First-principles data

DFT-r2SCAN gives a neutral Si-on-Fe antisite in FeCo3Si4 (R3) (32-atom cell) a mean outward shift of the defect site's first shell of neighbours of 0.023 Å and a largest shift of a host atom of 0.172 Å.
DFT-r2SCAN predicts that a neutral vacancy on the Mn sublattice (site 2 of 2) in Na<sub>2</sub>MnSiSe<sub>4</sub> (P-4, #81) (32-atom host supercell) has a mean outward shift of the defect site's first shell of neighbours of -0.217 Å and a largest shift of a host atom of 0.980 Å.
DFT-r2SCAN gives a neutral vacancy on the S sublattice (site 2 of 3) in Zn<sub>8</sub>S<sub>3</sub>Se<sub>3</sub>Te<sub>2</sub> (P3m1, #156) (48-atom host supercell) a mean outward shift of the defect site's first shell of neighbours of -0.212 Å and a largest shift of a host atom of 0.742 Å.
DFT-r2SCAN gives a neutral vacancy on the Co sublattice in TaRuCo (P6<sub>3</sub>/mmc, #194) (36-atom host supercell) a mean outward shift of the defect site's first shell of neighbours of -0.003 Å and a largest shift of a host atom of 0.139 Å.